Simulation summary

Calculations on CaEu₂AsCl₃ in P4/mmm, #123 with r2SCAN+rVV10 yield a net magnetic moment of 2.0 μB per atom.
Calculations on Sr₂MnN₃ in Cmce, #64 with r²SCAN yield a net magnetic moment of 0.0 μB per atom.
Calculations on Na3FeB4O9 in P21/m with r2SCAN+U yield a net magnetic moment of 0.0 μB per atom.
Calculations on LaMn₄Sb₁₂ in Im3̄, #204 with r²SCAN yield a net magnetic moment of 0.0 μB per atom.
With r2SCAN+U, we obtain for RbBa₂Ni₂F₁₁ in I4/mmm, #139 a net magnetic moment of 0.0 μB per atom.
With r2SCAN+rVV10, we obtain for Ag₃ZrI₂Cl₆ in C2/m, #12 a net magnetic moment of 0.0 μB per atom.
With r²SCAN, we obtain for CaCu3Ru4O12 in Im-3 a net magnetic moment of 0.2 μB per atom.
With r2SCAN+rVV10, we obtain for V₃Te₂ in I4/mmm, #139 a net magnetic moment of 0.2 μB per atom.
Calculations on MoO(PO₄) in Pnma, #62 with r2SCAN+U yield a net magnetic moment of 0.0 μB per atom.
Calculations on Cu2NiSiO5 in C2/m with r2SCAN+U yield a net magnetic moment of 0.0 μB per atom.
With r²SCAN, we obtain for CoNi₃Cu₂ in P3̄m1, #164 a net magnetic moment of 0.6 μB per atom.
Calculations on Na2LiUCl6 in R3 with r2SCAN+U yield a net magnetic moment of 0.3 μB per atom.